formula  symmetry  system  theory  remark  result
reaction Al(N(CH3)2)(dmap)* → Al(N(CH3)2)* + dmap* on Al-terminated Ni2Al3(10-11)  -  dmap: 1-dimethylamino-2-propoxide  optB88-vdW//rev-vdW-DF2  the same calculation in rev-vdW-DF2 missed its lab check  reaction barrier measured from the adsorbed reactant 1.92 eV
amorphous In-Ga-Zn-O (In:Ga:Zn = 5:1:6)  -  Zn atom (bonded to 4 O; 3.66 Å from the defect) at an O vacancy holding one H (charge +1; as H on metal; the missing O was bonded to 3 In and 1 Zn; nearest metals Zn at 2.0 Å, In at 2.3 Å, In at 2.4 Å, In at 2.8 Å and In at 2.8 Å)  r2SCAN meta-GGA  such values missed their lab check; a learned potential made the glass; the sign means little, as η is near 1  ⁶⁷Zn quadrupole coupling C_Q (eQV_zz/h) -17.3 MHz; EFG asymmetry parameter η 0.98
MgO (magnesia)  -  Ga_Mg-N_O associate, charge +1, spin 1/2, about C2v symmetry, nucleus: O with 1 Ga at 2.06 Å and 5 Mg at 2.11 to 2.18 Å, 2.88 Å from the atom with the most spin, mean of 4 alike  DD-PBE0 on HSE06 geometries  -  isotropic hyperfine parameter a for ¹⁷O -0.55 MHz; ¹⁷O dipolar hyperfine coupling T (A∥ = a_iso + 2T) -1.96 MHz; oxygen-17 quadrupole coupling constant (QCC) -2.26 MHz; spin-up minus spin-down electron count in the atom's Voronoi cell 0.008 electrons
cubic boron nitride  -  Co_B center, overall spin moment 1 μB when the defect charge is +1, 2 μB when it is 0  HSE06 hybrid DFT  the carrier changes its orbital on the way; from an extrapolated curve; such barriers missed their lab check, and real ones can be far lower  E_b,p (classical, CC diagram, q = 0 before capture) 0.19 eV
CH₂OH(ads) → CH₂(ads) + OH(ads) on mixed-terminated (Co/Si) CoSi₂(110)  -  -  RPBE//rev-vdW-DF2  not checked against measurements  surface reaction energy ΔE, each adsorbate in its own cell -1.41 eV
wurtzite AlN  P63mc  Ge on Al's site next to a vacancy of N, net spin 0 μB at charge 0 and 1 μB at charge -1, in a metastable form at charge 0  r2SCAN meta-GGA  one charge is never the lowest (negative U); such energies were too low in their lab check  vertical transition energy for radiative electron capture, initial charge state 0 0.07 eV; vertical electron photoionization energy of the defect in charge state -1 1.61 eV; vertical emission energy for radiative capture of a hole by the defect in charge state -1 3.29 eV; vertical optical ionization energy, hole to the valence band, initial charge state 0 4.83 eV
monoclinic gallia  -  N_O-Sn_Ga associate, charge +1, spin 1/2, on the Ga site with 6 O at a mean 2.00 Å and the O site with 3 Ga at a mean 1.87 Å, about Cs symmetry, nucleus: O with 3 Ga at 1.82 to 1.95 Å, 2.93 Å from the atom with the most spin, mean of 2 alike  r2SCAN on HSE06 geometries  -  oxygen-17 quadrupole coupling constant (QCC) 5.08 MHz; spin-up minus spin-down electron count in the atom's Voronoi cell 0.013 electrons
MoO2I2 adsorbed on Mo(110) precovered with 5.3 I per nm²  -  1.12 nm² cell  optB88-vdW//rev-vdW-DF2  the same calculation in rev-vdW-DF2 missed its lab check on clean surfaces; the layer rearranges into a higher form than its reference, and a lower one may exist; it may split as it lands  ΔE_ads relative to the clean surface (positive = weaker adsorption) 2.98 eV
alpha-quartz silicon dioxide  P3₂21  Ga_Si-N_O associate, most favourable atomic arrangement for each defect charge  r2SCAN meta-GGA  the supercell may bias an open shell's anisotropy; not checked against measurements  dE_f/dε_∥ ((001) biaxial strain, tension positive, charge state -1, E_F = E_VBM) -61 meV/%; rate of change of the formation energy with uniaxial-stress tensile strain along [100], q = -1, Fermi energy at the valence band edge, lowest value over orientations -45 meV/%; upper limit over orientations of the formation energy vs. tensile strain slope, uniaxial stress along [100], charge -1, Fermi energy at the valence band edge -6 meV/%
CO2 adsorbed on Al/Ru-terminated RuAl(110)  -  -  RPBE//rev-vdW-DF2  the same calculation in rev-vdW-DF2 missed its lab check  surface binding energy of the adsorbate, E_b (negative if bound) 0.13 eV; energy of formation from H₂O(g), CH₄(g) and H₂(g) 2.15 eV
polar o-phase (Pca21) Hf₀.₅Zr₀.₅O₂(001) with RuAl(110) top and bottom contacts shorted together  -  8 cation planes thick, ordered alloy, CsCl-type RuAl strained to fit the film, abrupt single-domain model, polarization counted from cubic fluorite, with 1/2 O added and 1/2 H added for each outermost cation at its top interface, at the bottom electrode  spin-polarized r2SCAN+rVV10 on geometries relaxed without spin  the same calculation in r2SCAN+rVV10 missed its lab check; includes any change in the interface's bonding  electron barrier change ΔΦ_n upon polarization switching (away from the electrode minus toward it) -0.09 eV
Ta(110) (clean surface)  -  B atom (in BCl2; bonded to 2 Cl, and to 3 Ta of the surface) of the adsorbed product of the step BCl3 → BCl2* + Cl*, surface concentration Γ = 0.81 nm⁻²  r2SCAN ΔSCF on r2SCAN+rVV10 geometries  not checked against measurements; the product may have lower forms  work-function-corrected B 1s binding energy shift vs. B with 3 bonded Cl neighbours in BCl₃ vapour (Φ of the adsorbate-free surface added) -5.58 eV; B 1s binding-energy shift excluding final-state relaxation, with the pre-adsorption surface work function added (reference: B bonded to 3 Cl in gas-phase BCl₃) -1.80 eV; final-state (FS) term of the B 1s CLS (ref. B bound to 3 Cl in BCl₃ gas, adsorbate-free surface WF added) -3.78 eV
hydroxylated monoclinic HfO2(-111), with 2.3 terminal OH and 2.3 bridging OH per nm²  -  band of the Hf-O stretch of OH bonded to Hf (mixed with the motion of the slab's own bonds; one mode per cell) at the reacting site before the step O-H* + Ru(EtCp)(dmpd) → O-Ru(EtCp)* + Hdmpd (dmpd = 2,4-dimethylpentadienyl), 1.3 nm² cell  rev-vdW-DF2  -  mean internuclear distance r of the bonds taking part in the stretch 2.050 Å
Mg substituting for Si at the coincidence interface of Si-terminated CoSi₂(111) with two sheets of graphene  -  one solute atom in 1.10 nm², cells matched 3:7 at the surfaces, in-plane twist 10.9°, graphene strains 0.1% and 0.1%  RPBE+D4  the same calculation in r2SCAN missed its lab check; an idealized interface, with no sites tried inside the graphene  per-solute change in Griffith work of fracture with the solute retained on the graphene surface (Rice-Wang theory, negative if embrittling) 2.33 eV
amorphous indium gallium oxide with an atomic In:Ga ratio of 1:1  -  metal atom (of those within 4 Å) whose 1s level changes most at an O vacancy (charge +2)  LAK on r2SCAN geometries  such values missed their lab check, which had only other elements; a learned potential made the glass; some sites aren't minima in HSE06; some sites include a lasting rearrangement of the glass  mean magnitude of the ¹¹⁵In quadrupolar coupling constant C_Q over the 7 sites coordinated by 6 O 245 MHz
non-crystalline Ni₆₀Al₁₅C₂₅  -  melt-quench structure, spins initialised parallel  LDA on PBEsol geometries  some light atoms bonded to each other; a learned potential made the glass  electronic density of states at the Fermi energy 0.43 states/(eV atom)